Compound, Symmetry, Functional, Remark, Formation energy from the elements [eV per atom]
Li₂TaNbO₆, #148, TPSS, doubtful: it includes the strain energy of another functional's geometry, -2.6